the gas-phase ion-pair formation e⁻ + Zr(OMe)4(PH3) → Zr(OMe)4⁻ + PH3⁺ + e⁻ by B2GP-PLYP-D3(BJ)//ωB97X-D3(BJ) (remark: not checked against measurements) -> thermodynamic threshold energy at 0 K 10.46 eV
gas-phase DEA pathway of Mn(CF3)(CO)5 with Mn(CO)5⁻ as the ionic fragment and CF3 as the neutral fragment by PBE0-D3(BJ)//ωB97X-D3(BJ) (remark: not checked against measurements; the double hybrid and the other functionals disagree) -> thermodynamic threshold energy at 0 K -0.33 eV
gas-phase dissociative electron attachment e⁻ + CrCp(OH) → Cr(OH) + Cp⁻ by B2GP-PLYP-D3(BJ)//ωB97X-D3(BJ) (remark: not checked against measurements) -> thermodynamic threshold energy at 0 K 1.55 eV
gas-phase dissociative ionization e⁻ + ZnMe(OAc) → ZnMe⁺ + OAc + 2 e⁻ by CCSD(T)//ωB97X-D3(BJ) (remark: not checked against measurements) -> thermodynamic threshold energy at 0 K 12.03 eV
gas-phase dissociative ionization e⁻ + Cu(nacnac)(N2) → Cu(nacnac)⁺ + N2 + 2 e⁻, nacnac: N,N'-dimethyl-2,4-pentanediiminato by PBE0-D3(BJ)//ωB97X-D3(BJ) (remark: not checked against measurements) -> thermodynamic threshold energy at 0 K 7.25 eV
gas-phase ion-pair formation e⁻ + Mo(CO)5(py) → Mo(CO)4(py)⁻ + CO⁺ + e⁻, py: pyridine by PBE0-D3(BJ)//ωB97X-D3(BJ) (remark: not checked against measurements) -> thermodynamic threshold energy at 0 K 14.35 eV
electron-impact ion-pair formation from gas-phase Co(CO)2(NO)(NH3) yielding Co(CO)2(NH3)⁺ and NO⁻ by CCSD(T)//ωB97X-D3(BJ) (remark: not checked against measurements; some of this molecule's thresholds have a large triples correction) -> thermodynamic threshold energy at 0 K 8.19 eV
gas-phase dissociative ionization e⁻ + Sc(NH2)(OiPr)2 → Sc(NH2)(OiPr) + OiPr⁺ (rearranged) + 2 e⁻ by PBE0-D3(BJ)//ωB97X-D3(BJ) (remark: not checked against measurements) -> thermodynamic threshold energy at 0 K 10.53 eV